Calculated properties

HSE06 run on NiSiP2 in P-4m2 finished: calculated band gap = 0.00 eV
r2SCAN+rVV10 shifted to the HSE06 gap run on C16H14O6Zn in P21 finished: refractive index at 589 nm (along b) = 1.72, refractive index at 589 nm (at 21° from a) = 1.79, refractive index at 589 nm (at 28° from c) = 2.27